Si₂CN₄ [Aea2], Rh(C) center
functional: DFT (r2SCAN)
Bader charge of the Rh atom (defect charge +1): 1.21 e
Bader charge of the Rh atom (defect charge -2): 0.83 e
Bader charge of the Rh atom (defect charge -3): 0.69 e
Bader charge of the Rh atom (defect charge -4): 0.76 e